At the LDA (VWN) level, orthorhombic ordered Cd0.75Hg0.25Te (space group Amm2, no. 38) (remark: doubtful: it includes the strain energy of another functional's geometry) shows an energy relative to the composition-weighted average of CdTe and HgTe in their P42/mnm forms of 3.294 meV atom⁻¹.